Simulation summary

tellurium monoiodide (TeI), freestanding sheet, ε<sub>biax</sub> = -1.5% in plane | GGA-PBEsol | mean distance to the nearest neighbour 2.894 Å | height between the outermost atoms 4.648 Å | shortest distance from I to its first shell of neighbours 2.778 Å | longest distance from I to its first shell of neighbours 3.466 Å